{"compound": "Nb2TiHfSe8", "space_group": "C2/m", "method": "r²SCAN+D3(BJ)", "formation enthalpy [eV per atom]": -1.16}
{"compound": "In2Ga2TiN5", "space_group": "R3m", "method": "r²SCAN", "formation enthalpy [eV per atom]": -0.49}
{"compound": "Li3AsSe3S", "space_group": "Cm", "method": "rSCAN", "remark": "doubtful: it includes the strain energy of another functional's geometry", "formation enthalpy [eV per atom]": -0.86}
{"compound": "TiIr2Ga", "space_group": "I4/mmm", "method": "LAK", "remark": "doubtful: it includes the strain energy of another functional's geometry", "formation enthalpy [eV per atom]": -0.91}
{"compound": "Al2GaBAs4", "space_group": "R3m", "method": "r²SCAN", "formation enthalpy [eV per atom]": -0.30}
{"compound": "Mg4Rb2KCsSb4", "space_group": "I4mm", "method": "AM05", "formation enthalpy [eV per atom]": -0.54}
{"compound": "MoV", "space_group": "Cmmm", "method": "PET-OMAD-S (machine-learned potential)", "formation enthalpy [eV per atom]": -0.11}
{"compound": "Al3Ni2Nb", "space_group": "P4/mmm", "method": "MS2", "formation enthalpy [eV per atom]": -0.56}
{"compound": "AlZn2RbS4", "space_group": "I-42m", "method": "PET-MAD-S 1.6+D3(BJ) (machine-learned potential)", "formation enthalpy [eV per atom]": -1.13}
{"compound": "PbBePAs", "space_group": "I212121", "method": "GGA-PBEsol", "formation enthalpy [eV per atom]": 0.00}
{"compound": "Au3RhTi4", "space_group": "I4/mmm", "method": "optPBE-vdW", "formation enthalpy [eV per atom]": -0.44}
{"compound": "AuLaAs", "space_group": "P3m1", "method": "LDA", "formation enthalpy [eV per atom]": -1.01}
{"compound": "CaH2CdO2Cl2", "space_group": "P3m1", "method": "r²SCAN", "formation enthalpy [eV per atom]": -1.81}
{"compound": "SnAgY", "space_group": "P-6m2", "method": "r²SCAN", "formation enthalpy [eV per atom]": -0.61}
{"compound": "CoRh7", "space_group": "Fm-3m", "method": "HSE06", "remark": "not the ground state", "formation enthalpy [eV per atom]": -0.10}
{"compound": "HgZn3Te4", "space_group": "R3m", "method": "HSE06", "formation enthalpy [eV per atom]": -0.52}